First-principles data

1. SrAl2TeO6 (C2/c), at 300 K: r²SCAN κ_lat 5.6 W/m-K, isotope-pure lattice thermal conductivity (LTC) 5.6 W/m-K, κ_lat (grain size 100 nm) 3.7 W/m-K, lattice thermal diffusivity 2.6 mm²/s, ρc_v 2.16 MJ/(m³ K), specific-heat-weighted anharmonic phonon linewidth in percent of frequency 1.7
2. Ca6Ni5O15 (P21), at 300 K: r²SCAN+U κph ∥ a 3.7 W/m-K, phonon thermal conductivity along b 2.6 W/m-K, κL,c 4.2 W/m-K